Simulation summary

With r2SCAN shifted to the HSE06 gap, we obtain for Cs$_2$KF$_3$ (space group Immm) a refractive index at long wavelengths of 1.49, an electronic permittivity of 2.23, a refractive index at 589 nm of 1.50, a birefringence at long wavelengths of 0.004, a birefringence at 589 nm of 0.004 and a Abbe number of 78.
With r2SCAN shifted to the HSE06 gap + spin-orbit coupling, we obtain for Cs$_3$YBi$_2$S$_6$ (space group C2/m) a refractive index at long wavelengths of 2.60, an electronic permittivity of 6.78, a refractive index at 589 nm of 2.97, a birefringence at long wavelengths of 0.206, a birefringence at 589 nm of 0.360 and an onset of direct absorption at 1 per μm of 2.41 eV.
Calculations on Np$_2$O$_5$Cl$_4$ (space group P$\bar{1}$) with r2SCAN+rVV10 shifted to the HSE06 gap yield a refractive index at long wavelengths of 2.13, an electronic permittivity of 4.55, a refractive index at 589 nm of 2.48, a birefringence at long wavelengths of 0.303, a birefringence at 589 nm of 0.788 and an onset of direct absorption at 1 per μm of 2.28 eV.
With r2SCAN+rVV10 shifted to the HSE06 gap, we obtain for TcIBr$_3$ (space group Cc) a refractive index at long wavelengths of 2.59, an electronic permittivity of 6.69, a refractive index at 589 nm of 3.41, a birefringence at long wavelengths of 0.206, a birefringence at 589 nm of 0.273 and an onset of direct absorption at 1 per μm of 1.86 eV.
With r2SCAN+U shifted to the HSE06 gap, we obtain for SrMgCoF6 (space group P-31c) a refractive index at long wavelengths of 1.43, an electronic permittivity of 2.05, a refractive index at 589 nm of 1.44, a birefringence at long wavelengths of 0.008, a birefringence at 589 nm of 0.009 and a Abbe number of 93.
With r2SCAN+U shifted to the HSE06 gap, we obtain for MgFeGaO$_4$ (space group Imma) a refractive index at long wavelengths of 1.93, an electronic permittivity of 3.72, a refractive index at 589 nm of 1.98, a birefringence at long wavelengths of 0.046, a birefringence at 589 nm of 0.059 and a Abbe number of 26.
With r2SCAN+U+rVV10 shifted to the HSE06 gap, we obtain for Cs2KVI6 (space group C2/m) a refractive index at long wavelengths of 1.95, an electronic permittivity of 3.78, a refractive index at 589 nm of 2.16, a birefringence at long wavelengths of 0.018, a birefringence at 589 nm of 0.116 and an onset of direct absorption at 1 per μm of 2.16 eV.
With r2SCAN shifted to the HSE06 gap, we obtain for K5ScO4 (space group Pmmn) a refractive index at long wavelengths of 1.65, an electronic permittivity of 2.71, a refractive index at 589 nm of 1.68, a birefringence at long wavelengths of 0.027, a birefringence at 589 nm of 0.030 and a Abbe number of 29.
With r2SCAN+rVV10 shifted to the HSE06 gap, we obtain for C$_{10}$H$_{10}$BiBr$_5$N$_2$ (space group P$\bar{1}$) a refractive index at long wavelengths of 1.99, an electronic permittivity of 3.94, a refractive index at 589 nm of 2.09, a birefringence at long wavelengths of 0.255, a birefringence at 589 nm of 0.288 and an onset of direct absorption at 1 per μm of 2.61 eV.
Calculations on Ga$_2$AsS$_4$ (space group P4/nnc) with r2SCAN shifted to the HSE06 gap yield a refractive index at long wavelengths of 2.70, an electronic permittivity of 7.31, a refractive index at 589 nm of 2.95, a birefringence at long wavelengths of 0.241, a birefringence at 589 nm of 0.355 and a Abbe number of 7.8.
With r2SCAN shifted to the HSE06 gap, we obtain for Cu$_3$(PO$_4$)$_2$ (space group P2$_1$/c) a refractive index at long wavelengths of 1.87, an electronic permittivity of 3.51, a refractive index at 589 nm of 1.92, a birefringence at long wavelengths of 0.187, a birefringence at 589 nm of 0.222 and a Abbe number of 22.
With r2SCAN shifted to the HSE06 gap, we obtain for K$_2$AgCl$_2$F$_2$ (space group Cmce) a refractive index at long wavelengths of 1.88, an electronic permittivity of 3.55, a refractive index at 589 nm of 2.38, a birefringence at long wavelengths of 0.072, a birefringence at 589 nm of 0.528 and an onset of direct absorption at 1 per μm of 2.21 eV.
With r2SCAN+rVV10 shifted to the HSE06 gap, we obtain for TlAlS2 (space group C2/c) a refractive index at long wavelengths of 2.42, an electronic permittivity of 5.83, a refractive index at 589 nm of 2.56, a birefringence at long wavelengths of 0.059, a birefringence at 589 nm of 0.067 and an onset of direct absorption at 1 per μm of 3.15 eV.
Calculations on C$_{20}$H$_{14}$F$_4$O$_4$ (space group P$\bar{1}$) with r2SCAN+rVV10 shifted to the HSE06 gap yield a refractive index at long wavelengths of 1.76, an electronic permittivity of 3.10, a refractive index at 589 nm of 1.83, a birefringence at long wavelengths of 0.505, a birefringence at 589 nm of 0.616 and a Abbe number of 14.
Calculations on Ra$_3$Si$_6$O$_9$N$_4$ (space group P3) with r2SCAN shifted to the HSE06 gap yield a refractive index at long wavelengths of 1.76, an electronic permittivity of 3.09, a refractive index at 589 nm of 1.78, a birefringence at long wavelengths of 0.006, a birefringence at 589 nm of 0.007 and a Abbe number of 61.
Calculations on Ca$_2$AlNbO$_6$ (space group C2/m) with r2SCAN shifted to the HSE06 gap yield a refractive index at long wavelengths of 2.04, an electronic permittivity of 4.14, a refractive index at 589 nm of 2.08, a birefringence at long wavelengths of 0.019, a birefringence at 589 nm of 0.019 and a Abbe number of 30.
With r2SCAN shifted to the HSE06 gap, we obtain for CuVS$_3$ (space group Pnma) a refractive index at long wavelengths of 4.21, an electronic permittivity of 17.7, a refractive index at 589 nm of 3.67, a birefringence at long wavelengths of 1.233, a birefringence at 589 nm of 1.115 and an onset of direct absorption at 1 per μm of 0.86 eV.
Calculations on LiICl6 (space group C2/m) with r2SCAN+rVV10 shifted to the HSE06 gap yield a refractive index at long wavelengths of 2.32, an electronic permittivity of 5.37, a refractive index at 589 nm of 2.56, a birefringence at long wavelengths of 0.071, a birefringence at 589 nm of 0.076 and a Abbe number of 5.9.
With r2SCAN+U+rVV10 shifted to the HSE06 gap, we obtain for CsRb$_2$Mn$_3$Cl$_9$ (space group R$\bar{3}$m) a refractive index at long wavelengths of 1.74, an electronic permittivity of 3.01, a refractive index at 589 nm of 1.76, a birefringence at long wavelengths of 0.014, a birefringence at 589 nm of 0.015 and a Abbe number of 42.
Calculations on CsYCdBr$_6$ (space group P312) with r2SCAN+rVV10 shifted to the HSE06 gap yield a refractive index at long wavelengths of 1.75, an electronic permittivity of 3.07, a refractive index at 589 nm of 1.79, a birefringence at long wavelengths of 0.012, a birefringence at 589 nm of 0.016 and a Abbe number of 28.
Calculations on Na$_3$LaU$_2$Se$_6$ (space group C2/m) with r2SCAN+rVV10 shifted to the HSE06 gap yield a refractive index at long wavelengths of 2.91, an electronic permittivity of 8.49, a refractive index at 589 nm of 2.01, a birefringence at long wavelengths of 0.816, a birefringence at 589 nm of 0.529 and an onset of direct absorption at 1 per μm of 0.91 eV.
Calculations on Na$_3$TlY$_2$O$_6$ (space group C2/m) with r2SCAN shifted to the HSE06 gap yield a refractive index at long wavelengths of 1.93, an electronic permittivity of 3.74, a refractive index at 589 nm of 2.00, a birefringence at long wavelengths of 0.117, a birefringence at 589 nm of 0.134 and a Abbe number of 20.
With r2SCAN shifted to the HSE06 gap, we obtain for NaLiIrF$_6$ (space group P$\bar{3}$1c) a refractive index at long wavelengths of 1.56, an electronic permittivity of 2.45, a refractive index at 589 nm of 1.64, a birefringence at long wavelengths of 0.042, a birefringence at 589 nm of 0.036 and an onset of direct absorption at 1 per μm of 2.19 eV.
Calculations on LiY$_4$AgO$_8$ (space group Cmmm) with r2SCAN shifted to the HSE06 gap yield a refractive index at long wavelengths of 2.09, an electronic permittivity of 4.38, a refractive index at 589 nm of 2.17, a birefringence at long wavelengths of 0.268, a birefringence at 589 nm of 0.331 and a Abbe number of 18.